Calculations on the etch step (*N)2(*NH)HfF + HF(g) → (*N)2HfF2···*NH2 (HF adding across the Hf-N back bond (to *NH); Hf in place of the reacting Si atom; the site also has a dative bond to *NH) on β-Si3N4(0001) with NH2 and NH coverages of 6.0 and 6.0 nm⁻² (supercell cross-section 1.50 nm²) with r²SCAN+rVV10 yield a length of the new hafnium–fluorine bond in the reaction product of 2.00 Å and a length of the new nitrogen–hydrogen bond in the reaction product of 1.03 Å.